Ta3Mo4Cr [P4/mmm], (110)-oriented surface, t_film = 6.7 Å by PBEsol => work function 4.75 eV
Y2Cu2Ga [Immm], (100) surface, 8.2 Å film by HSE06 => work function 3.54 eV